Formula & Space group & System & Functional & Electron affinity (EA) [eV] \\
\hline
Dion–Jacobson Nb$_2$BiCsO$_7$ & - & (100) surface, a half-occupied layer of Cs termination above O, from the bulk band edges & HSE06 & 0.85 \\
orthorhombic ZnY$_2$S$_4$ & Pnma & (110) surface, 2 S termination above ZnS$_2$, from the bulk band edges & HSE06 & 3.68 \\
ScPS4 & P-1 & (011) surface, ending in S over S, P and Sc, from the bulk band edges & HSE06 & 4.47 \\
tetragonal CdCuAgSiTe$_4$ & I-4 & (103) surface, Te termination above Si, from the bulk band edges & r2SCAN+rVV10 & 4.34 \\
rhombohedral CrScS$_3$ & R-3 & (0001) surface, Cr termination above 3 S, from the bulk band edges & r²SCAN & 6.19 \\
cubic CaBa$_2$TeO$_6$ & Fm-3m & (111) surface, a half-occupied layer of Ca termination above Ba, from the bulk band edges & HSE06 & -1.05 \\
Ca4ZrN4 & P-1 & (01-1) surface, ending in Ca over N and Ca, from the bulk band edges & r²SCAN & 0.88 \\
Cd2TeSe & P-4m2 & (100) surface, ending in CdTe over CdSe, from the bulk band edges & r2SCAN+rVV10 & 4.77 \\
orthorhombic Ga$_2$BaSe$_4$ & Cccm & (010) surface, a half-occupied layer of Ba termination above Se, from the bulk band edges & r2SCAN+rVV10 & 1.99 \\
orthorhombic CrTlO$_3$ & Pnma & (010) surface, TlO termination above O, from the bulk band edges & HSE06 & 3.90 \\
triclinic C$_{10}$H$_4$O$_4$Pb & P-1 & (100) surface, PbO (out of PbCO$_3$) termination above a half-occupied layer of H, C, O, CO$_2$ (out of PbCO$_3$) and 2 C, from the bulk band edges & HSE06 & 2.54 \\
cubic ScLaF$_6$ & Fm-3m & (100) surface, F termination above LaScF$_4$, from the bulk band edges & HSE06 & 1.94 \\